{"compound": "a-Ga-Zn-O (cation ratio Ga:Zn = 1:2)", "system": "Zn atom (bonded to 4 O; 3.86 Å from the defect) at an O vacancy holding one H (charge +1; as H on metal; the missing O was bonded to 4 Zn; nearest metals Zn at 1.7 Å, Zn at 2.0 Å, Zn at 2.2 Å, Zn at 2.7 Å and Zn at 3.2 Å)", "method": "r²SCAN", "remark": "not checked against measurements; a learned potential made the glass; without the cell's charged background, about 0.2 eV higher per unit of positive charge; with the core hole its sign may differ", "Zn 1s binding energy shift without final-state effects, relative to the Zn average in the defect-free film [eV]": 0.21, "Zn 1s BE shift (initial state only, same atom, defective minus pristine) [eV]": -0.01}
{"compound": "a-Ga-Zn-O (cation ratio Ga:Zn = 1:1)", "system": "Zn atom (bonded to 4 O; 2.90 Å from the defect) (the lower in shift of 2 such) at interstitial H (charge -1; as H on metal; nearest metals Zn at 1.6 Å, Zn at 1.8 Å, Ga at 2.8 Å, Zn at 2.9 Å and Zn at 2.9 Å)", "method": "r²SCAN", "remark": "not checked against measurements; a learned potential made the glass; usually not the lowest form at this charge; without the cell's charged background, about 0.2 eV higher per unit of positive charge; with the core hole its sign may differ", "Zn 1s binding energy shift without final-state effects, relative to the Zn average in the defect-free film [eV]": -0.05, "Zn 1s BE shift (initial state only, same atom, defective minus pristine) [eV]": -0.09}
{"compound": "a-In-Zn-O (cation ratio In:Zn = 1:5)", "system": "Zn atom (bonded to 4 O; 3.70 Å from the defect) at an O vacancy holding two H (charge 0; as two H on metals; the missing O was bonded to 4 Zn; nearest metals Zn at 1.7 Å, Zn at 2.0 Å, Zn at 2.1 Å, Zn at 2.6 Å and In at 3.1 Å)", "method": "r²SCAN", "remark": "not checked against measurements; a learned potential made the glass; with the core hole its sign may differ", "Zn 1s binding energy shift without final-state effects, relative to the Zn average in the defect-free film [eV]": -0.14, "Zn 1s BE shift (initial state only, same atom, defective minus pristine) [eV]": 0.02}
{"compound": "amorphous In-Zn oxide (In:Zn = 1:2)", "system": "Zn atom (bonded to 5 O; 3.51 Å from the defect) at interstitial H (charge -1; as H on metal; nearest metals Zn at 1.6 Å, In at 1.8 Å, Zn at 2.3 Å, Zn at 3.3 Å and In at 3.4 Å)", "method": "r²SCAN", "remark": "not checked against measurements; a learned potential made the glass; usually not the lowest form at this charge; without the cell's charged background, about 0.2 eV higher per unit of positive charge; with the core hole its sign may differ", "Zn 1s binding energy shift without final-state effects, relative to the Zn average in the defect-free film [eV]": -0.03, "Zn 1s BE shift (initial state only, same atom, defective minus pristine) [eV]": 0.07}